DFT results

We ran DFT-HSE06 on TiTaAlC (P3̄m1) and found that its density of states within about 0.2 eV of the Fermi level is 0.204 states/eV per atom.

We ran r²SCAN+rVV10 on Co2C (Pnnm) (+1.2% uniaxial strain along [100]) and found that its density of states within about 0.2 eV of the Fermi level is 0.909 states/eV per atom, its energy relative to the unstrained cell is 0.894 meV/atom and its uniaxial stress, positive in tension is 2.811 GPa.

When HfAuLi₂ (F4̄3m) (on the lattice of HfAuZn2) is calculated with vdW-DF3-opt2, the density of states within about 0.2 eV of the Fermi level is 1.224 states/eV per atom and the mean Fermi velocity is 1.444 10⁵ m/s.

When Sc₃NiZn₂ (P4/mmm) is calculated with DFT-HSE06, the density of states within about 0.2 eV of the Fermi level is 0.462 states/eV per atom.

We ran DFT (LDA) on AuGaSe₂ (R3̄m) and found that its density of states within about 0.2 eV of the Fermi level is 0.090 states/eV per atom.

We ran DFT-HSE06 on C15 ZrCo₂ (Fd3̄m) (+0.8% uniaxial strain along [001]) and found that its density of states within about 0.2 eV of the Fermi level is 0.868 states/eV per atom.

We ran PBEsol+U on Zr₃TiO (Pm3̄m) and found that its density of states within about 0.2 eV of the Fermi level is 0.852 states/eV per atom, its shear modulus (Hill average) is 70.65 GPa, its Young's modulus (Hill average) is 181.5 GPa, its elastic constant C11 is 228.7 GPa, its elastic constant C12 is 96.43 GPa and its elastic constant C44 is 73.81 GPa.

We ran DFT (LDA) on VCu₃ (Pm3̄m) and found that its density of states within about 0.2 eV of the Fermi level is 0.774 states/eV per atom, its mean Fermi velocity is 3.003 10⁵ m/s, its spin polarisation near the Fermi level is -16.04 % and its largest spin moment on one atom is 1.813 μB.

When Sr2BiSb2 (Immm) is calculated with AM05+U, the density of states within about 0.2 eV of the Fermi level is 0.412 states/eV per atom.

When PdCuSc₂ (Fm3̄m) (on the lattice of PdCuAl2) is calculated with vdW-DF2, the density of states within about 0.2 eV of the Fermi level is 0.724 states/eV per atom and the mean Fermi velocity is 4.686 10⁵ m/s.

We ran DFT-r2SCAN on La₃FeSb (P4mm) and found that its density of states within about 0.2 eV of the Fermi level is 0.774 states/eV per atom.

We ran DFT-PBEsol on Ta₃Pd₂ (I4/mmm) (-1% biaxial strain in the (001) plane) and found that its density of states within about 0.2 eV of the Fermi level is 0.667 states/eV per atom and its mean in-plane stress, positive in tension is -2.962 GPa.

We ran DFT-PBEsol on Mg₃Sc₃Au₂ (P6̄2m) (on the lattice of Mg3Sc3Rh2) and found that its density of states within about 0.2 eV of the Fermi level is 0.780 states/eV per atom.

When V₄ZnCuC₂ (P6̄m2) is calculated with HISS, the density of states within about 0.2 eV of the Fermi level is 0.576 states/eV per atom.

We ran DFT-r2SCAN on Ta₂SiP₃ (P4̄m2) (on the lattice of Hf2SiP3) and found that its density of states within about 0.2 eV of the Fermi level is 0.265 states/eV per atom, its Drude plasma energy (mean over directions) is 3.477 eV, its Drude plasma energy (in the basal plane) is 4.051 eV, its Drude plasma energy (along c) is 1.859 eV, its resistivity times mean free path, ρλ (mean over directions) is 24.13 10⁻¹⁶ Ω m² and its resistivity times mean free path, ρλ (in the basal plane) is 18.03 10⁻¹⁶ Ω m².

We ran DFT (LDA) on Zn₆In₂N (Fm3̄m) (remark: doubtful: the k-mesh, or the interpolation on it, may be too coarse) and found that its density of states within about 0.2 eV of the Fermi level is 0.231 states/eV per atom.

When MgTiAuPd (F4̄3m) is calculated with DFT-HSE06, the density of states within about 0.2 eV of the Fermi level is 0.559 states/eV per atom and the mean Fermi velocity is 5.582 10⁵ m/s.

We ran HSE03+SOC on ZrRu₃B (Pm3̄m) (on the lattice of TaRu3B) and found that its density of states within about 0.2 eV of the Fermi level is 0.314 states/eV per atom.

We ran TM on TiCuAl₆ (Fm3̄m) and found that its density of states within about 0.2 eV of the Fermi level is 0.366 states/eV per atom.

We ran HSE12s on Au₂Al (Fm3̄m) and found that its density of states within about 0.2 eV of the Fermi level is 0.293 states/eV per atom and its mean Fermi velocity is 14.78 10⁵ m/s.

When LaRhGe (I4₁md) is calculated with DFT-HSE06, the density of states within about 0.2 eV of the Fermi level is 0.437 states/eV per atom.

When Hf₃SSe₄Te (P3m1) (+0.5% uniaxial strain along [11-20]) is calculated with r²SCAN+D3(BJ), the density of states within about 0.2 eV of the Fermi level is 0.146 states/eV per atom, the energy relative to the unstrained cell is 0.228 meV/atom and the uniaxial stress, positive in tension is 0.568 GPa.

We ran MS1 on Ta₃MoCo₂ (Fmm2) and found that its density of states within about 0.2 eV of the Fermi level is 0.845 states/eV per atom.

When TiHfGaAl (Pmmm) (on the lattice of TiNbGaAl) is calculated with DFT-HSE06, the density of states within about 0.2 eV of the Fermi level is 0.473 states/eV per atom and the mean Fermi velocity is 6.040 10⁵ m/s.